1. HfNbC2 in P4/mmm: r²SCAN volume per atom 11.8 Å3/atom
2. rubidium potassium sulfide RbKS5 in Cm: DFT-LDA harmonic average of the effective mass of holes over crystal directions 1.458 m₀
3. Ga3PBiSb in P3m1: PET-OMat-S (machine-learned potential) volume per atom 28.1 Å3/atom
4. zirconium tungsten niobium carbide ZrW2NbC4 in C2/m, +2.4% (001) biaxial strain, out-of-plane dimension fixed: GGA-PBEsol computed E_gap 0.00 eV